Computed values

[PBEsol] tungsten (W) (#229), zirconium atoms randomly occupying tungsten lattice sites, N_defects/N_sites = 6.0/100: d_min(Zr–Zr) = 2.77 Å, minimum interatomic distance r_min for Zr-W pairs = 2.71 Å, d_min(W–W) = 2.64 Å